Simulation summary

| Formula | Symmetry | System | Theory | Remark | Result | experiment |
|---|---|---|---|---|---|---|
| Sc2InAl2N5 | I4/mmm | +1% uniaxial strain along [001] | DFT (r2SCAN) | doubtful | direction-averaged hole mass mh (harmonic mean) 0.379 mₑ | - |
| MgAl2ZrO6 | P4/mmm | - | DFT (PBEsol) | doubtful | direction-averaged hole mass mh (harmonic mean) 0.865 mₑ | - |
| Li2CaGeO4 | I-42m | -0.5% biaxial strain in the (001) plane | PW91 | doubtful | direction-averaged hole mass mh (harmonic mean) 1.861 mₑ | - |
| Zn2AsI | R3m | - | vdW-DF-C09 | - | direction-averaged hole mass mh (harmonic mean) 0.144 mₑ; VRH shear modulus G 14.44 GPa; Young's modulus E in the Hill approximation 38.81 GPa; c11 92.04 GPa; c12 42.52 GPa | - |
| ordered PbSe0.125Te0.875 | C2/m | +1.6% uniaxial strain along [010], other dimensions held | DFT (PBE) | doubtful | direction-averaged hole mass mh (harmonic mean) 0.137 mₑ | - |
| defect chalcopyrite zinc gallium sulfide | - | +1% biaxial strain in the (001) plane | AM05 | - | direction-averaged hole mass mh (harmonic mean) 0.466 mₑ; E(ε) − E(0) 0.786 meV/atom; average in-plane stress (tensile positive) 0.648 GPa | - |
| titanium(IV) oxide (TiO2) | P6222 | - | AM05 | doubtful | direction-averaged hole mass mh (harmonic mean) 1.666 mₑ | TiO2 (anatase, I41/amd): hole mass 0.8 m_e |
| LaCuSTe | P21/c | -1.5% biaxial strain in the (010) plane | DFT (PBEsol) | doubtful: the gap is so narrow that the bands may be inverted | direction-averaged hole mass mh (harmonic mean) 0.256 mₑ | - |
| Cd7S3Se2Te2 | Imm2 | - | PBE+D3(BJ) | - | direction-averaged hole mass mh (harmonic mean) 0.180 mₑ | - |
| ditantalum pentoxide (Ta2O5) | Pbam | +1.12% shear strain between [010] and [100] | DFT (PBEsol) | doubtful | direction-averaged hole mass mh (harmonic mean) 5.091 mₑ | - |
| Mg2TiGeO6 | R3 | -3% biaxial strain in the (0001) plane | DFT (PBE) | doubtful: the differences between the cells may be largely numerical noise or rounding | direction-averaged hole mass mh (harmonic mean) 1.296 mₑ | - |
| ordered Si1.5Ge1.5N4 | Pm | - | DFT (LDA) | - | direction-averaged hole mass mh (harmonic mean) 1.209 mₑ | - |